Simulation summary

Q: What does r²SCAN+D3(BJ) give for CH3GeNO (space group Pnma)?
A: The harmonic average of the effective mass of holes over crystal directions is 2.605 m0.

Task: estimate the MACE-MPA-0 (machine-learned potential) result for C4NbTa4 (space group I4/m).
Answer: formation energy from the elements -0.7 eV atom⁻¹